Calculated properties

According to PBE0, hafnium-site scandium paired with hafnium-site lanthanum in ordered Hf0.5Zr0.5O2 (Pc) (chemically ordered alloy) (remark: the host may rearrange around La_Hf–Sc_Hf(+2); the host may rearrange around La_Hf(+1); the host may rearrange around Sc_Hf(+1)) has a pair binding energy (La_Hf• + Sc_Hf• -> (La_Hf-Sc_Hf)••, energy cost of separating the pair) of 0.95 eV.
According to r2SCAN, the (011) face of La2Ni2Zn (Immm) (top layer La, then Ni) has a surface energy of 0.82 J/m^2.
At the r²SCAN+rVV10 with HSE06 band edges level, antimony-site tellurium in SbAsSe3 (Pnma) shows a ZPL for capture of a valence-band hole (initial charge state -1) of 0.47 eV, a reorganization energy for hole capture by the q = -1 defect of 0.20 eV, an average phonon energy ⟨ħω⟩ for hole trapping at a defect of charge -1 of 15 meV, a lower bound on the electron–phonon coupling strength (Huang–Rhys S) for hole capture at defect charge -1 of 13.6, a classical barrier ΔE_b for non-radiative hole capture in the -1 charge state of 0.09 eV and a luminescence band maximum for radiative capture of a hole by the defect with charge -1 of 0.27 eV.
According to r2SCAN, the (10-12) surface of CaPdTeO6 (P-31c) (ending in 2 O over 2 O and PdTe, from the bulk band edges) has an electron affinity (EA) of 5.13 eV.
At the r2SCAN level, a neutral germanium vacancy in Cu3GeO2(PO4)2 (P21/m) (under germanium-rich conditions) shows an E_f (unrelaxed) of 10.55 eV and a change in total magnetic moment of 2 μB.
At the r²SCAN+rVV10 level, the (11-1) face of Ba5CrN5 (C2/m) (top layer N, then 2 Ba) shows an isotropic surface stress f (tensile positive) of 0.3 N/m.
At the RPA+ on HSE06's orbitals level, Ge migration by the interstitial mechanism in BAs (zinc-blende, charge +2) (remark: In r2SCAN a form with the displaced host atom further from the guest, or the host further rearranged, lies up to 0.7 eV below the lowest compact form; this method missed its lab check) shows a migration energy E_m for 3D transport of 1.77 eV.
According to r²SCAN with HSE06 band edges, zinc-site lithium in Ag2Zn3F8 (C2/m) (position 2a, x/a = 0, y/b = 0, z/c = 0) (remark: further charges may be stable; Its formation energy is below zero at every Fermi level, so either the crystal takes up this defect in bulk, or a competing phase that would limit it isn't listed) has an unpaired electron number in the q = 0 state of 1 and an unpaired electron number in the q = -1 state of 0.00.
At the r2SCAN level, substitutional silicon paired with substitutional beryllium in diamond (carbon) shows a pair binding energy (Be_C× + Si_C× -> (Be_C-Si_C)×, energy cost of separating the pair) of 2.63 eV, a pair binding energy (Be_C′ + Si_C× -> (Be_C-Si_C)′, energy cost of separating the pair) of 0.10 eV and a pair binding energy (Be_C′′ + Si_C× -> (Be_C-Si_C)′′, energy cost of separating the pair) of -2.01 eV.
At the HSE06 level, an oxygen self-interstitial in K4SnO4 (potassium orthostannate) (P-1) shows a transition level ε(0/+) measured from the VBM of 0.37 eV, a transition level ε(0/+) measured down from the CBM of 3.64 eV, a transition level ε(-/0) measured from the VBM of 2.62 eV, a transition level ε(-/0) measured down from the CBM of 1.38 eV, a transition level ε(2-/-) measured from the VBM of 3.42 eV and a transition level ε(2-/-) measured down from the CBM of 0.59 eV.
According to r²SCAN+rVV10, a disordered solid solution of Ge0.933Hg0.067Te (R3m) has a formation energy from the elements of -0.04 eV atom⁻¹.
According to r2SCAN, a small electron polaron in BaZnAsF (P4/nmm) (remark: no self-trapped carrier was found) has a stabilisation energy of the self-trapped state of 0.00 eV.
According to HSE06, the (110) surface of Mg2NiO4 (Imma) (ending in half a plane of Mg over MgNiO4, from the bulk band edges) has an electron affinity (EA) of 4.42 eV.
According to HSE06, a nitrogen vacancy in Sm2O2(CN2) (P-3m1) (remark: further charges may be stable; 4f levels left out) has a transition level ε(0/+) measured from the VBM of 4.20 eV, a transition level ε(0/+) measured down from the CBM of 0.85 eV, a transition level ε(-/0) measured from the VBM of 4.67 eV, a transition level ε(-/0) measured down from the CBM of 0.37 eV, a transition level ε(2-/-) measured from the VBM of 4.82 eV and a transition level ε(2-/-) measured down from the CBM of 0.23 eV.
At the r²SCAN+U level, the (110) face of Co2(OH)3Cl (cobalt hydroxychloride) (C2/m) (top layer half a layer of Co, then H) shows a change in distance of the outermost Co atoms from the slab midplane on relaxation of -0.11 angstrom.
At the HSE06 level, gallium-site indium paired with a gallium-on-arsenic antisite defect in zinc blende gallium arsenide (F-43m) shows a transition level ε(0/+) measured from the VBM of 0.11 eV, a transition level ε(0/+) measured down from the CBM of 1.24 eV, a transition level ε(-/0) measured from the VBM of 0.50 eV, a transition level ε(-/0) measured down from the CBM of 0.85 eV, a transition level ε(2-/-) measured from the VBM of 0.92 eV and a transition level ε(2-/-) measured down from the CBM of 0.43 eV.
According to r2SCAN, the (001) surface of CoGa5 (I4/mcm) (ending in half a plane of Ga over 2 Ga) has an isotropic surface stress f (tensile positive) of 1.6 N/m.
According to r²SCAN with HSE06 band edges, oxygen-site nitrogen in YMo2SbO9 (C2/c) (Wyckoff position 8f (0.19, 0.41, 0.92), at the chemical potential limit most favorable to the defect) has an E_f(q = +1, E_F = E_VBM) of 2.46 eV, an E_f(q = 0, E_F = E_VBM) of 3.17 eV and an E_f(q = -1, E_F = E_VBM) of 4.86 eV.
According to r2SCAN, the (100) face of Y3MnB7 (Cmcm) (top layer Y3MnB7, then Y3MnB7) has an isotropic surface stress f (tensile positive) of 2.3 N/m.
According to r²SCAN+rVV10 with HSE06 band edges, a sulfur vacancy in ordered GaSe0.75S0.25 (P63mc) has a transition level ε(-/0) measured from the VBM of 1.14 eV, a transition level ε(-/0) measured down from the CBM of 0.84 eV, a transition level ε(2-/-) measured from the VBM of 1.20 eV and a transition level ε(2-/-) measured down from the CBM of 0.78 eV.
At the r²SCAN with HSE06 band edges level, selenium-site arsenic in α-BaCu2Se2 (Wyckoff position 4c at (0.48, 0.25, 0.83), growth conditions giving the defect its lowest formation energy) (remark: further charges may be stable) shows a formation energy with the Fermi level at midgap of 0.66 eV.
According to r²SCAN with HSE06 band edges, an arsenic vacancy in AgAsTeO6 (P-31c) (remark: further charges may be stable) has an unpaired electron number in the q = 0 state of 5 and an unpaired electron number in the q = -1 state of 4.
According to r²SCAN+rVV10, the (110) face of Tl3VSe4 (I-43m) (top layer half a layer of Tl, then Se) has an isotropic surface stress f (tensile positive) of 0.2 N/m.
According to r2SCAN, the (100) face of FeAlSi2 (Cmcm) (top layer FeAlSi2, then FeAlSi2) has a workfunction of 4.86 eV.